Calculated properties

Task: estimate the transition-state theory with Eckart tunneling on ωB97M-V//ωB97X-D3(BJ) result for WO2Cl2 + SiH2Cl2 → WO(SiH2ClO)Cl3 (addition, gas phase) (remark: not checked against measurements; may be far slower at low pressure).
Answer: common logarithm of the limiting high-pressure reaction probability per collision at 100 °C -12.5, common logarithm of the limiting high-pressure reaction probability per collision at 200 °C -11.1, common logarithm of the limiting high-pressure reaction probability per collision at 300 °C -10.2 and common logarithm of the limiting high-pressure reaction probability per collision at 400 °C -9.6

Task: estimate the transition-state theory with Eckart tunneling on ωB97M-V//ωB97X-D3(BJ) result for the gas-phase exchange reaction of nickel acetylacetonate, Ni(acac)2, with AlH3 yielding NiH(acac) and AlH2(acac) (acac: acetylacetonate) (remark: not checked against measurements; in ωB97M-V at 300 °C it's limited by collisions, so only an upper bound; a ground state's spin is unsure; overstated, as the saddle lies below the reactants).
Answer: common logarithm of the limiting high-pressure reaction probability per collision at 100 °C 0.0, common logarithm of the limiting high-pressure reaction probability per collision at 200 °C 0.0, common logarithm of the limiting high-pressure reaction probability per collision at 300 °C 0.0 and common logarithm of the limiting high-pressure reaction probability per collision at 400 °C 0.0